Calculated properties

| Crystal | Symmetry | System | Theory | Remark | Isotropic hyperfine parameter a for ¹⁷O [MHz] | Anisotropic ¹⁷O hyperfine coupling constant b (A∥ = a + 2b) [MHz] | ¹⁷O quadrupole coupling constant [MHz] | Local spin population from Voronoi analysis [electrons] |
|---|---|---|---|---|---|---|---|---|
| monoclinic HfO2 | P21/c | Sn on Hf's site, charge +1, spin 1/2, about C1 symmetry, nucleus: O with 1 Sn at 2.03 Å and 2 Hf at 2.05 to 2.15 Å, 2.73 Å from the atom with the most spin | PBEsol on HSE06 geometries | - | -2.73 | -7.61 | -2.55 | 0.047 |
| alpha-quartz SiO2 | P3221 | As on Si's site next to Ge on Si's site, charge 0, spin 1/2, about C1 symmetry, nucleus: O with 1 Si at 1.62 Å and 1 As at 1.74 Å, 1.74 Å from the atom with the most spin | DD-PBE0 on HSE06 geometries | this charge is never the stable one | -47.3 | -4.31 | -8.16 | 0.023 |